| formula | space group | theory | remark | magnetic moment per atom [μB per atom] |
|---|---|---|---|---|
| trigonal Mo$_{2}$C | P-31m, #162 | r2SCAN | - | 0.00 |
| tetragonal Gd$_{2}$PdSb$_{4}$ | P-4m2, #115 | r2SCAN | - | 0.00 |
| orthorhombic ordered Sn$_{0.5}$Ge$_{0.5}$O$_{2}$ | Cmmm, #65 | r²SCAN+rVV10 | - | 0.00 |
| monoclinic Hf$_{15}$CuGe$_{16}$ | Cm, #8 | PBEsol | - | 0.00 |
| MgZn7Ga16Ge8N32 | I-42m | r²SCANh | - | 0.00 |
| Pd(NO3)2 | P21/c | r²SCAN+rVV10 | - | 0.00 |
| alpha-Sr$_{2}$GeN$_{2}$ | - | r2SCAN | - | 0.00 |
| hexagonal Re$_{3}$Ni | P6$_{3}$/mmc, #194 | r2SCAN | - | 0.00 |
| orthorhombic PrAgAs$_{2}$ | Pnma, #62 | r²SCAN+rVV10 | 4f moments left out | 0.00 |
| Pb7ZnGa16Te16Se16 | P1 | HSEsol | - | 0.00 |
| inverse Heusler Fe$_{2}$CoAl | - | r2SCAN | - | 1.54 |
| monoclinic Ni$_{2}$Te$_{4}$I | C2, #5 | r²SCAN+rVV10 | the magnetic order is undecided | 0.14 |
| Sc3C2 | R-3m | r²SCAN+rVV10 | - | 0.00 |
| tetragonal Cu$_{3}$VSe$_{4}$ | I-42m, #121 | r2SCAN | - | 0.00 |
| tetragonal LaAsO$_{4}$ | I4$_{1}$/a, #88 | HSE06 | - | 0.00 |
| La3SnO6 | R3 | r2SCAN | - | 0.00 |
| B2 AgZn | - | r2SCAN | - | 0.00 |
| triclinic Ba$_{7}$MgAs$_{16}$S$_{32}$ | P1, #1 | HSEsol | - | 0.00 |
| A15 Cr$_{3}$Ge | - | PBEsol | - | 0.00 |
| triclinic MnCu$_{3}$Si$_{8}$P$_{12}$ | P1, #1 | r2SCAN | the magnetic order is undecided | 0.18 |
| monoclinic Bi$_{2}$GaO$_{5}$ | Cc, #9 | HSE06 | - | 0.00 |
| trigonal ordered Cd$_{0.25}$Zn$_{0.75}$O | P3m1, #156 | r2SCAN | - | 0.00 |
| monoclinic La$_{3}$BiS$_{6}$ | P2$_{1}$/m, #11 | r2SCAN | - | 0.00 |
| h-ScRuSi | - | r²SCAN+rVV10 | - | 0.00 |
| monoclinic Sr$_{4}$RhPt | C2/c, #15 | r2SCAN | - | 0.00 |
| Rb3SnBr6 | R-3 | r2SCAN | - | 0.00 |
| tetragonal CuCd$_{2}$GaS$_{4}$ | I-42m, #121 | r2SCAN | - | 0.00 |
| skutterudite Co$_{2}$Ge$_{3}$Se$_{3}$ | - | r2SCAN | - | 0.00 |
| Mg2SeS | R-3m | HSEsol | - | 0.00 |
| rhombohedral Np$_{2}$Ru$_{3}$Ge | R-3m, #166 | r2SCAN | - | 1.03 |
| TaFeB | P-62m | r2SCAN | - | 0.11 |
| tetragonal KIn(CN)$_{4}$ | I4$_{1}$/a, #88 | r2SCAN | - | 0.00 |